Simulation summary

At the DFT (r2SCAN) level, Fe$_{2}$Si$_{3}$ in P-3m1 shows a bulk modulus of 226 GPa.